Calculations on (cyclopentadienyl)tris(dimethylamido)zirconium adsorbed on a full inhibitor layer of (dimethylamino)trimethylsilane (bound by SiMe3(NMe2) + H* → SiC3H9* + C2H7N; 2.8 per nm²), less one molecule per cell, on amorphous SiO<sub>2</sub> surface bearing 4.1 OH groups per nm² (1.45 nm² supercell) with optB88-vdW//r²SCAN+rVV10 (remark: not checked against measurements; one patch of a glass that a learned potential made; the slab has a lower form) yield a molecular adsorption energy (negative if bound) of -1.04 eV. Calculations on Mo(CO)6 adsorbed on a full inhibitor layer of iodoethane (bound by EtI → C2H5* + I*; 2.6 per nm²) on clean Mo(110) surface (1.54 nm² supercell) with r²SCAN+rVV10 (remark: not checked against measurements; it binds more strongly between the inhibitors; the inhibitors move aside, over an unknown barrier) yield a molecular adsorption energy (negative if bound) of -0.56 eV. Calculations on bis(cyclopentadienyl)cobalt adsorbed on a full inhibitor layer of butanethiol (bound by BuSH → C4H9S* + ½ H2; 5.7 per nm²) on bare Ru(0001) (1.57 nm² cell) with r²SCAN+rVV10 (remark: not checked against measurements) yield a molecular adsorption energy (negative if bound) of -0.53 eV. With rev-vdW-DF2//r²SCAN+rVV10, we obtain for HfCl4 adsorbed on a full inhibitor layer of phenylphosphonic acid (bound by PhPO3H2 → PC6H6O3* + ½ H2; 4.7 per nm²) on bare Cu(111) (1.48 nm² cell) (remark: not checked against measurements) a molecular adsorption energy (negative if bound) of -0.32 eV. With ωB97M-V//r²SCAN+rVV10, we obtain for tetrakis(dimethylamido)hafnium adsorbed on a full inhibitor layer of phenylphosphonic acid (bound by PhPO3H2 + OH* → PC6H5O3* + H* + H2O; 3.3 per nm²) on amorphous HfO2 with 6.7 OH per nm² (1.19 nm² cell) (remark: not checked against measurements; one patch of a glass that a learned potential made) a molecular adsorption energy (negative if bound) of -1.18 eV. With r²SCAN+rVV10, we obtain for MoCl5 adsorbed on a full inhibitor layer of benzoic acid (bound by PhCOOH → C7H5O2* + ½ H2; 5.6 per nm²), less one molecule per cell, on bare TiN(100) surface (1.78 nm² supercell) (remark: not checked against measurements; the adsorbed precursor is ionized, so this holds only at about one per cell) a molecular adsorption energy (negative if bound) of -2.07 eV. With rev-vdW-DF2//r²SCAN+rVV10, we obtain for (cyclopentadienyl)trimethoxohafnium adsorbed on a full inhibitor layer of aniline (bound by aniline → C6H6N* + ½ H2; 2.7 per nm²) on bare W(110) (1.48 nm² cell) (remark: not checked against measurements) a molecular adsorption energy (negative if bound) of -0.76 eV. Calculations on MoO2Cl2 adsorbed on a full inhibitor layer of (dimethylamino)trimethylsilane (bound by SiMe3(NMe2) → SiC5H14N* + ½ H2; 2.0 per nm²), less one molecule per cell, on bare Rh(111) (0.99 nm² cell) with r²SCAN+rVV10 (remark: not checked against measurements; r2SCAN+rVV10's magnetism here may be an artefact) yield a molecular adsorption energy (negative if bound) of -2.78 eV. With optB88-vdW//r²SCAN+rVV10, we obtain for H2 adsorbed on β-Si3N4(0001) with 6.0 OH and 6.0 NH per nm², carrying the product of Mo(cht)(CO)3 → Mo(cht)(CO)2* + CO (1.50 nm² supercell) (remark: not checked against measurements; the precursor's own reaction is doubtful; the slab has a lower form) a molecular adsorption energy (negative if bound) of -0.10 eV.